Calculated properties

Pt2MgCa2Ge3 (space group Cm); r²SCAN; nearest neighbours (Pt–Ge): 2.57 Å; nearest neighbours (Mg–Pt): 2.66 Å; nearest neighbours (Ca–Pt): 2.92 Å
Ir3RuY2Ge4 (space group P-4m2); r²SCAN; absorption of a small sphere in water (400 to 700 nm): 18 μm²/μm³; absorption of a small sphere in water (700 to 1350 nm): 6.5 μm²/μm³
Mg3CaSr2 (space group P4/mmm); r²SCAN; unscreened plasma energy of free electrons: 4.82 eV; least unscreened plasma energy over polarisations: 4.70 eV; lowest plasmon: 9.28 eV; plasmonic quality −ε1/ε2 at 633 nm: 0.42; sunlight absorbed by an opaque piece: 33 %; daylight through a 10 nm film: 38 %
C14H15N5O6 (space group Pc); r2SCAN+rVV10; nearest neighbours (N–N): 1.33 Å; nearest neighbours (C–C): 1.37 Å
NaAgPuBr5 (space group C2/c); r2SCAN+U; site moments (Pu): 4.81 μB
RuFeSr2O6 (space group C2/m); r2SCAN+U; density: 5.89 g/cm³
V8Nb3Ti (space group P3m1); r²SCAN; electrons per atom (filled shells, Ti 3d): 2.8; band centre from the Fermi level (filled shells, Ti 3d): -0.95 eV; electrons per atom (filled shells, Nb 4d): 4.3; band centre from the Fermi level (filled shells, Nb 4d): -1.49 eV; electrons per atom (filled shells, V 3d): 4.0; band centre from the Fermi level (filled shells, V 3d): -1.23 eV
PbIrZrLi (space group F-43m); r²SCAN; mean electron effective mass: 3.00 electron masses